Simulation summary

Crystal  Space group  Functional  Remark  Result
W2B(001)/perovskite CaSnO3(010)  -  r2SCAN+rVV10  this method failed a lab check: work of separation  interface separation energy 3.75 J/m2
In(001)/TiAl3(101), lattice match 4  -  r2SCAN+rVV10  -  interface separation energy 2.24 J/m2; minimum atom–atom distance between film and substrate 2.76 Å; contact potential difference Φ(In) − Φ(TiAl3) -0.350 eV
PrB6(111)/TiC(100)  -  r2SCAN+rVV10  -  interface separation energy 1.82 J/m2; minimum atom–atom distance between film and substrate 1.66 Å; contact potential difference Φ(PrB6) − Φ(TiC) -0.685 eV
tetragonal Pd2Ni  No. 139  r²SCAN  -  magnetization M 0.54 μB/atom